First-principles data

Crystal, Space group, Functional, net magnetization [Bohr magnetons per atom]
orthorhombic Li2CeMnS4, Imma, r2SCAN, 0.00
cubic Ra2GdAmO6, Fm-3m, r2SCAN, 0.00
tetragonal CoRhGa2, P4/mmm, r2SCAN, 0.00
triclinic KNpSn2Cl8, P-1, r2SCAN+U, 0.33
monoclinic Ta3VMo, C2/m, r2SCAN, 0.00
Th6Mn23-type Lu6Fe23, -, r2SCAN, 1.87
tetragonal La2MnRh4As3, P-4m2, r2SCAN, 0.00
CrPd14Sn, P4/mmm, r2SCAN, 0.19